GW (G0W0 from PBE) gives zincblende BeSe [F4̄3m] (+1.5% shear deformation between [110] and [001]) a calculated band gap of 3.67 eV. As measured, unstrained BeSe (adamantine, F-43m) has a band gap of 4.3 eV (300 K).